Formula & Case & Functional & Remark & XPS chemical shift of Hf 4f7/2 from the substrate component [eV] \\
\hline
bare monoclinic HfO2(001) & surface Hf atom (bonded to 5 O, and to C of the adsorbate; 0.7 Å below the adsorbate-free surface's top heavy atom) beside intact adsorbed InMe3, coverage 0.95 per nm² & HSE06 ΔSCF on r2SCAN+rVV10 geometries & its lab check passed, but had no case like this; the surface is metastable, as it has a lower form; less sure for a transition metal in a compound & 0.02 \\